DFT results

crystal	space group	system	theory	remark	result
ZrO2 with the monoclinic P21/c structure and 6.25% cationic substitution by Sn	-	polar-phase (001) in-plane lattice, ε∥ = +2%, this phase in its lowest-energy epitaxial orientation, single quasirandom Zr30Sn2O64 supercell	DFT (LDA)	not checked against measurements	average low-frequency dielectric constant at constant strain 19.2; clamped out-of-plane static permittivity, with the long and twofold axes both in the film plane 21.8; tr(ε∞)/3 5.25; minimum principal static dielectric constant (clamped, constant strain) 16.1; intermediate principal clamped static permittivity ε^S 19.5; largest principal low-frequency dielectric constant, clamped (fixed strain) 21.9
reaction AlH3(N(CH3)3)* → AlH2(N(CH3)3)* + H* on Al/Rh-terminated RhAl(110) precovered with 11.9 F per nm²	-	slab cell with a surface area of 1.01 nm²	RPBE//rev-vdW-DF2	the layer has a lower arrangement that the search missed; the saddle has no imaginary mode on a rigid slab; the surface itself rearranges; counts from the reactant's rearranged layer; may include a further rebuilding of the surface; the saddle is mainly another motion than the bond's breaking; the clean surface's value is doubtful	ΔΔE_TS (covered − clean, each vs. gas phase) -0.64 eV
[Hg(NO3)2(H2O)4](aq)	-	distorted octahedral, singlet, ligand bound by 2 O; ligand, in any protonation state: nitrate	B3LYP-D4/C-PCM with no outer waters	-	maximum harmonic frequency ω_max 3794 cm^-1
dissociation of adsorbed CH3CNCH2 into adsorbed CH3CNCH and H on the Co/Si-terminated CoSi2(110) surface	-	-	rev-vdW-DF2	-	stretched C-H bond length in the TS geometry (bond breaking) 1.71 Å; magnitude of the TS imaginary frequency with the slab atoms held fixed 724 cm^-1; net adsorbate charge at the transition state from Bader analysis -1.88 e; E_ZPE(TS) − E_ZPE(IS) -0.16 eV
bare AlN(0001) with a (2×2) Al adatom reconstruction	-	reaction PH3(g) → PH2* + H* (dissociative adsorption; PH2 goes to the Al rest atom and H to the Al adatom) at an adatom and the nearest rest atom (bare Al and bare Al), A_cell = 1.00 nm²	rev-vdW-DF2//r2SCAN+rVV10	not checked against measurements	reactant adsorption energy (negative if bound) -1.29 eV
cubic AsGa	-	Ga-site Pt (Pt_Ga), charge -2, spin 1/2, about Cs symmetry, nucleus: As with 4 Ga at 2.45 to 2.48 Å, 6.26 Å from the atom with the most spin, mean of 2 alike	hybrid DFT (HSE06)	the isotropic part lacks core polarization; in a test radical the isotropic part was over 25% off the all-electron value	⁷⁵As hyperfine principal component A1 (ordered by increasing magnitude) 41.1 MHz; intermediate-magnitude principal value of the ⁷⁵As hyperfine tensor 42.0 MHz; ⁷⁵As A-tensor principal value A3 (ordered by increasing magnitude) 64.8 MHz
amorphous In-Ga-Zn oxide (In:Ga:Zn = 1:3:6)	-	H atom (neighbours Zn at 1.62 Å (which has 3 O), In at 1.94 Å (5 O); nearest O at 2.62 and 2.68 Å) at an O vacancy holding one H (charge -1; as H on metal; the missing O was bonded to 3 In and 1 Zn; nearest metals In at 2.1 Å, Zn at 2.3 Å, In at 2.4 Å, In at 2.4 Å and In at 3.1 Å)	DFT (r2SCAN)	such values missed their lab check, which had only other elements; a learned potential made the glass; it may ionize in a larger cell; metals trap two of the electrons, and in HSE06 such forms are almost never as stable as charge +1	²H quadrupole coupling C_Q (eQV_zz/h) 0.062 MHz; asymmetry parameter of the nuclear quadrupole interaction 0.32
SiH3OC(CH3)(CHC(CH3)(O)) adsorbed on Ni/Si-terminated NiSi(010) (axes b < a < c)	-	-	rev-vdW-DF2	a lower, chelated state may have been missed	shortest adsorbate-to-substrate C–Ni bond distance 2.07 Å; shortest adsorbate-to-substrate C–Si bond distance 1.95 Å; shortest adsorbate-to-substrate O–Si bond distance 1.67 Å; shortest adsorbate-to-substrate Si–Ni bond distance 2.31 Å; shortest adsorbate-surface Si-Si bond length 2.80 Å; shortest adsorbate-to-substrate H–Ni bond distance 1.59 Å
surface reaction NbF5(a) → NbF4(a) + F(a) on the Si termination of NbSi2(10-12) in the presence of 13.7 preadsorbed Si atoms per nm²	-	slab cell with a surface area of 1.53 nm²	optB88-vdW//rev-vdW-DF2	the same calculation in rev-vdW-DF2 missed its lab check on clean surfaces' barriers; the layer has a lower arrangement that the search missed	saddle-point energy with respect to the gaseous reactant -0.94 eV; ΔΔE_TS (covered − clean, each vs. gas phase) -0.17 eV
B2Nb	P6/mmm	one H atom captured by the Nb monovacancy, H adjacent to 1 B	r2SCAN+rVV10 on rescaled r2SCAN geometries	not checked against measurements; the real crystal is probably full of vacancies, unlike this ideal one	Eb of interstitial H to the vacancy (no ZPE, Eb > 0 for attraction) 1.09 eV; energy released when the vacancy captures an interstitial H atom (positive if exothermic, with r²SCAN zero-point correction) 1.13 eV
Ge-Ge bond cleavage in GeH2(GeH3)-GeH3 (a cluster model of germanium) by OH⁻ in aqueous solution	-	no further explicit waters, etchant at 1 mol/L, associative path	r2SCAN-D4/SMD//B3LYP-D4	this method missed its lab check; with so few waters the separated reactants lie too high, so the etchant seems too reactive	Gibbs energy change ΔG for forming the prereaction complex from the separated reactants at 25 °C 16.9 kJ mol⁻¹; G_rel of the 1st TS (forming Ge–O bond, 25 °C, zero at separated reactants) 35.5 kJ mol⁻¹; ΔG of the first intermediate (adduct) vs. separated reactants at 25 °C 27.7 kJ mol⁻¹; G(TS2) − G(separated reactants) for the Ge–Ge bond-breaking step at 25 °C 57.2 kJ mol⁻¹; Gibbs energy of the 2nd intermediate with respect to the infinitely separated reactants at 25 °C (bond ruptured, new group attached to the centre) 21.0 kJ mol⁻¹; Gibbs free energy of TS3 (H transfer) relative to the separated reactants at 25 °C 51.2 kJ mol⁻¹
As2Se3	C2/m	I on Se's site, on the 4i site with 3 As neighbours at a mean 2.58 Å	hybrid DFT (HSE06)	this method missed its lab check	transition level (+1/-1) above Ev 0.78 eV; transition level (+1/-1) below Ec 0.25 eV
3C-GaP	-	P vacancy (V_P), N↑ − N↓ equivalent to 1 μB at q = 0 and 0 μB at q = -1	DFT (r2SCAN)	one charge is never the lowest (negative U); such values missed their lab check	Franck–Condon relaxation energy in charge state 0 after a vertical transition from charge state -1 0.44 eV; Franck–Condon relaxation energy in charge state -1 after a vertical transition from charge state 0 0.75 eV
cubic O3Y2	Ia-3	Y-site Si neighboring O-site N (Si_Y–N_O), charge 0, on the Y site with 6 O at 2.25 to 2.33 Å, atom: N with 1 Si at 1.74 Å and 3 Y at 2.43 to 2.48 Å, part of the defect	DFT (r2SCAN)	-	net Bader charge on N in the ground state -2.11 e
t-HfO2:Gd (P42/nmc) with 12.5% Gd on the cation sublattice and 3.12% charge-compensating V_O on the O sublattice	-	polar-phase (001) in-plane lattice, ε∥ = -2%, this phase in its lowest-energy epitaxial orientation, single quasirandom Hf28Gd4O62 supercell	DFT (r2SCAN)	the same calculation in r2SCAN+rVV10 missed its lab check; the tetragonal cell is distorted, and is tetragonal only on average	relative energy with respect to the ferroelectric Pca2_1 film -12.3 meV per formula unit
Cu	Fm-3m	cleavage fracture on a (100) plane decorated with Te_Cu substitutional defects, Te coverage 3.92 atoms nm⁻² or 1 per 4 primitive 1×1 cells, no net cell charge, cleavage through a 1.79 Å interlayer gap	DFT (r2SCAN)	-	decohesion stress at 2.2 Å opening without atomic relaxation 3.14 GPa